Computed values

- Mn₃Pt₂Te₆I₂ (P-3m1, No. 164): r2SCAN+rVV10 ρ_calc 6.94 g/cm³, decomposition energy ΔE_d (compound minus competing phases) 58 meV atom⁻¹, E_coh per atom 3.62 eV atom⁻¹
- Au₄Al intermetallic (I4/m, No. 87): r²SCAN ρ_calc 15.93 g/cm³, decomposition energy ΔE_d (compound minus competing phases) 19 meV atom⁻¹, E_coh per atom 3.65 eV atom⁻¹, electronic density of states at the Fermi level N(E_F) 0.25 per eV per atom [experiment: Au4Al (cubic): density = 16.38 g/cm³ (X-ray density from lattice constant)]